{"formula": "SiBr₂CH₃* dissociation to CH₃* and SiBr₂* on the Si termination of ZrSi₂(021) (c < a < b setting)", "xc": "harmonic transition-state theory on rev-vdW-DF2", "remark": "this method missed its lab check on barriers", "log10 k_f(200 °C) in s⁻¹": -2.4, "log10 k_f(300 °C) in s⁻¹": 0.2, "log10 k_f(400 °C) in s⁻¹": 2.0, "log10 of the reverse reaction rate per site in s⁻¹ at unit coverages and 300 °C": -2.5}
{"formula": "hexagonal La₂O₃(0001) hydroxylated to 10.0 OH groups/nm²", "case": "surface O atom (bonded to O and 3 La; 2.7 Å below the adsorbate-free surface's top heavy atom) beside reacted XeF2 (split into Xe (with no bond to the surface) and 2 × F (on La)), coverage 0.83 per nm²", "xc": "HSE06 ΔSCF on r2SCAN+rVV10 geometries", "remark": "its lab check passed, but had no case like this; one of several forms of this termination; the surface is metastable, as it has a lower form; other products may be lower; a little less sure, as it converged slowly", "binding energy E_b of the oxygen 1s level with respect to the vacuum level of the surface without adsorbates (calibrated to one measured line) [eV]": 535.03}
{"formula": "surface reaction AlHI₂* → AlI₂* + H* over θ-CuAl₂(101) (Al/Cu termination)", "xc": "r2SCAN+rVV10//rev-vdW-DF2", "remark": "this method puts whole depositions too far uphill", "reaction energy at infinite separation of the adsorbed species [eV]": -0.15}
{"formula": "gaseous HfMeF", "case": "name: fluoro(methyl)hafnium", "xc": "binary-encounter-Bethe (BEB) theory on G0W0 levels//ωB97X-D3(BJ)", "remark": "not checked against measurements; the spin-orbit correction may lower a closed shell slightly too much", "total EI cross section (50 eV) [Å²]": 9.77, "total EI cross section (70 eV) [Å²]": 10.0, "total EI cross section (100 eV) [Å²]": 9.62, "total EI cross section (200 eV) [Å²]": 7.59, "total EI cross section (500 eV) [Å²]": 4.49, "total EI cross section (1000 eV) [Å²]": 2.74}
{"formula": "a single Pd adatom at a B step (with a triangular microfacet) of Ir(111)", "xc": "r2SCAN+rVV10", "remark": "this method missed its lab check on barriers; the program warned about an electronic state", "E_a for hopping on the upper terrace [eV]": 0.214, "activation energy for hopping down over the step edge, starting at the upper edge [eV]": 0.565, "saddle-point energy for hopping down the step relative to the terrace-diffusion saddle point [eV]": 0.317}
{"formula": "bare MgO(100)", "case": "reaction Mg* + 2 HCl(g) + NMe3(g) → Mg vacancy holding 2 H + MgCl2(NMe3)(g) at a top Mg atom (originally bonded to 5 O), 1.41 nm² cell", "xc": "r2SCAN+rVV10", "remark": "not checked against measurements", "ΔE_rxn per atom removed (overall reaction) [eV]": -0.35}
{"formula": "clean tungsten (110) surface", "case": "reaction SiH2* → SiH* + H* (further dissociation; following SiH4 → SiH3* + H* and then SiH3* → SiH2* + H*; the grafted Si is bonded to four W of the surface), 1.13 nm² cell", "xc": "r2SCAN+rVV10", "zero-point vibrational energy correction to the barrier height [eV]": -0.05, "zero-point energy correction to the reaction energy [eV]": 0.00}
{"formula": "β-Si3N4(10-10) with 4.5 NH2 and 4.5 NH per nm²", "case": "band of the antisymmetric C-H stretch of CH3 bonded to Si (6 modes per cell) at the reacting site after the step N-H* + SiMe3(NMe2) → N-SiMe3* + HNMe2, 1.3 nm² cell", "xc": "r2SCAN+rVV10", "remark": "not checked against measurements; the product may have lower forms", "infrared band strength per cell for out-of-plane polarisation [km/mol]": 26}
{"formula": "zinc blende indium phosphide", "sg": "F4̄3m", "case": "phosphorus-cadmium pair (PIn–CdIn), charge -1, C1 symmetry, local vibrational mode: the 5th highest of 10, mostly of atoms other than the defect's P, in a phonon gap", "xc": "r2SCAN", "remark": "its lab check passed, but had no case like this", "harmonic frequency ω [1/cm]": 273}
{"formula": "reaction SiH₂I₂* → SiHI₂* + H* on Si-terminated IrSi(011) (axes b < a < c) precovered with 19.1 Ir per nm²", "case": "1.57 nm² cell", "xc": "r2SCAN+rVV10//rev-vdW-DF2", "remark": "the same calculation in rev-vdW-DF2 missed its lab check on clean surfaces' barriers; it may split as it lands; the saddle has no imaginary mode on a rigid slab; the surface itself rearranges", "activation energy from the adsorbed reactant [eV]": 0.29}
{"formula": "α-Al₂O₃(0001) after chlorination, with 5.1 terminal Cl/nm² and 5.1 bridging OH/nm²", "case": "reaction O-H* + ZrCl4 → O-ZrCl3* + HCl (first ligand exchange), 1.37 nm² cell", "xc": "HSE06-D3(BJ)//r2SCAN+rVV10", "theoretical HOMO–LUMO gap of the thin slab before reaction (including surface states) [eV]": 6.88, "pre-reaction HOMO level of the slab relative to E_vac [eV]": -9.46, "energy of the slab's lowest unoccupied state relative to the vacuum level before reaction [eV]": -2.58, "theoretical final-state band gap E_g of the thin slab (with surface states, without any gas-phase product) [eV]": 4.40, "E_HOMO (slab, vs. vacuum, after reaction, any gas product removed) [eV]": -8.53, "energy of the slab's lowest unoccupied state relative to the vacuum level after reaction and removal of any gas-phase product [eV]": -4.13}
{"formula": "amorphous mixed oxide of indium, gallium and zinc in the atomic proportions 2:1:3", "case": "O atom (bonded to 2 In, 1 Ga and 1 Zn; 3.75 Å from the defect) at interstitial H (charge -1; as H on metal; nearest metals Zn at 1.7 Å, In at 1.8 Å, Zn at 2.7 Å, Zn at 2.8 Å and Zn at 3.0 Å)", "xc": "r2SCAN", "remark": "not checked against measurements; a learned potential made the glass; usually not the lowest form at this charge; includes a lasting rearrangement of the glass; without the cell's charged background, about 0.2 eV higher per unit of positive charge; with the core hole its sign may differ", "initial-state O 1s core-level shift (CLS) from the mean O binding energy in the defect-free film [eV]": 0.15, "initial-state ΔBE(O 1s) vs. the same atom without the defect [eV]": -0.21}
{"formula": "dissociation of adsorbed SiH₃OCH(CH₃)₂ into adsorbed SiH₂OCH(CH₃)₂ and H on Si/Ti-terminated C54 TiSi₂(131) (a < b < c setting)", "xc": "harmonic transition-state theory on optB88-vdW//rev-vdW-DF2", "remark": "the same calculation in rev-vdW-DF2 missed its lab check on barriers", "log10 of the reverse reaction rate per site in s⁻¹ at unit coverages and 300 °C": 8.5, "log10 of the probability of reaction per surface impingement from the gas at 300 °C": 0.0}
{"formula": "α-cristobalite SiO2(101) with 4.9 single silanols per nm²", "case": "reaction O-Si(SiCl3)Cl2* + NH3 → O-SiCl2(NH2)* + SiHCl3 (co-reactant's ligand exchange; following O-H* + Si2Cl6 → O-Si(SiCl3)Cl2* + HCl; the grafted Si is bonded to one O of the surface; SiCl3 = trichlorosilyl), 1.63 nm² cell", "xc": "HSE06-D3(BJ)//r2SCAN+rVV10", "remark": "not checked against measurements", "adsorption energy E_ads of the reactant (negative = exothermic) [eV]": -0.65, "reaction energy from separated reactants to separated products [eV]": -0.37, "overall reaction energy at the most favourable site found (isolated reactants → isolated products) [eV]": -0.68, "energy of reaction with all products still adsorbed, relative to the isolated reactants [eV]": -0.95, "gaseous product desorption energy [eV]": 0.58}
{"formula": "hydroxylated m-ZrO₂(1̄11) slab with 4.5 bridge-bonded OH per nm² of surface", "case": "N atom (bonded to 2 C and Zr, and to Zr of the surface; one of 2 alike) of intact adsorbed Zr(NMe2)4, coverage 0.75 per nm²", "xc": "r2SCAN+rVV10", "remark": "a bond of the surface opens", "d_min(N–C) [Å]": 1.46, "length of the longest nitrogen–carbon bond [Å]": 1.47, "nitrogen–zirconium bond length [Å]": 2.27, "N–Zr(surf) bond length [Å]": 2.41, "z coordinate relative to the highest non-hydrogen atom of the slab without adsorbate [Å]": 1.0}
{"formula": "gallium on the hafnium site near the interface of a-HfO₂ on a-In₃GaZn₂O₈", "case": "1.9 Å into the amorphous HfO2 from interface 1, at a site bonded to 8 O", "xc": "HSE06", "remark": "one site in one model; shallow levels aren't counted; includes a wider rearrangement of the stack", "lowest-formation-energy charge state with the Fermi level at the valence band edge of amorphous In₃GaZn₂O₈ [e]": 1, "equilibrium charge state at E_F = E_C in a-In₃GaZn₂O₈ [e]": -1}
{"formula": "bare bixbyite In2O3(111)", "case": "surface In atom (bonded to 4 O, and to F of the adsorbate; 0.8 Å below the adsorbate-free surface's top heavy atom; one of 2 alike) beside reacted NF3 (split into NO (with O from the slab, on O) and 3 × F (on In)), coverage 0.56 per nm²", "xc": "HSE06 ΔSCF on r2SCAN+rVV10 geometries", "remark": "its lab check passed, but had no case like this; its calibration, in a metal, may not carry over; other products may be lower", "binding energy E_b of the indium 3d5/2 level with respect to the vacuum level of the surface without adsorbates (calibrated to one measured line) [eV]": 449.77}
{"formula": "m-hafnium oxide", "case": "vacancy-zirconium pair (VO–ZrHf), charge -1, spin 1/2, on the O site with 4 Hf at a mean 2.20 Å, about C1 symmetry, nucleus: Hf with 7 O at 2.04 to 2.25 Å, 5.74 Å from the atom with the most spin", "xc": "HSE06", "remark": "hardly checked against measurements for such a metal; the orbital term is left out, and may be large; the isotropic part lacks core polarization", "principal component of A(¹⁷⁷Hf) with the smallest absolute value [MHz]": 15.4, "principal component of A(¹⁷⁷Hf) with the second-largest magnitude [MHz]": 16.3, "largest-magnitude principal value of the ¹⁷⁷Hf hyperfine tensor [MHz]": 16.8}
{"formula": "rhombohedral Bi2Se3", "sg": "R-3m", "case": "Ti on Bi's site", "xc": "DD-RSH-CAM", "remark": "spin-orbit coupling matters here, and is left out; less sure for a partly filled d or f shell; this method missed its lab check", "(+/0) level relative to the valence band maximum [eV]": 0.27, "donor ionization energy (+/0) [eV]": 0.48}
{"formula": "4H-SiC", "sg": "P63mc", "case": "Ag on Si's site, 4H polytype, hexagonal (h) Si site, charge -1, 2 unpaired electrons, no free-carrier scattering, 1e20 defects/cm³, 300 K, relaxation-time approximation", "xc": "r2SCAN + T-matrix and Boltzmann transport", "remark": "this method missed its lab check on dopants that give free carriers; the defect's scattering is probably a little low; leaves out scattering by the defect's spin or reorientation; may not be converged in the phonon mesh; rough, as its electronic state depends on the k-points; the force constants are rough; sensitive to a small gap between the defect's levels", "phonon frequency at 50% cumulative lattice thermal conductivity [THz]": 2.1, "MFP at the 50% point of the phonon thermal conductivity accumulation function [nm]": 520}
{"formula": "the B20 CoSi(001) / 7 atomic planes of Ti-terminated rock-salt TiN(111) / B20 CoSi(001) junction", "case": "listed from the bottom up, matched at 5:12:5 surface cells, strained by up to 2.4%, each crystal's close-packed rows turned from the last one's by 7° then 7°", "xc": "r2SCAN", "remark": "this method missed its lab check; an idealized interface", "W_ad of the TiN on the lower CoSi [J/m²]": 3.92}
{"formula": "AlOs", "sg": "Pm3̄m", "case": "calcium diffusing by the vacancy mechanism, on Al's site, paired with a vacancy of Al", "xc": "RPBE on r2SCAN geometries", "remark": "not checked against measurements; an upper bound; activation energies built on it missed their lab check", "migration barrier in all three dimensions [eV]": 4.13, "E_saddle,max (solute hops) − E_min (solute–vacancy pair) [eV]": 3.04}
{"formula": "the gas-phase abstraction Co(EtCp)2 + H → Co(cyclo[C(CH2CH2)CHCHCHCH])(EtCp) + H2", "xc": "transition-state theory with Eckart tunneling on ωB97M-V//ωB97X-D3(BJ)", "remark": "not checked against measurements", "log10 per-collision reaction probability (HPL, 100 °C)": -7.4, "log10 per-collision reaction probability (HPL, 200 °C)": -6.4, "log10 per-collision reaction probability (HPL, 300 °C)": -5.6, "log10 per-collision reaction probability (HPL, 400 °C)": -5.1}
{"formula": "surface reaction SiI₂CH₂CHCH₂_ads → SiICH₂CHCH₂_ads + I_ads on CoSi₂(110), Co/Si termination", "xc": "harmonic transition-state theory on rev-vdW-DF2", "remark": "this method missed its lab check on barriers", "log10 k_f(200 °C) in s⁻¹": 11.7, "log10 k_f(300 °C) in s⁻¹": 11.9, "log10 k_f(400 °C) in s⁻¹": 12.0}